Simulation summary

DFT-r2SCAN gives Sr2AgSn (P4/mmm) a plasma frequency of 3.59 eV, an rms band velocity at the Fermi level of 5.91 ×10⁵ m/s, a resistivity–mean free path product (ρλ) of 25.0 ×10⁻¹⁶ Ω m², a min. plasma freq. of 2.58 eV, a largest principal value of ω_p of 5.04 eV and a product of resistivity and electron mean free path along the most favourable axis of 15.0 ×10⁻¹⁶ Ω m².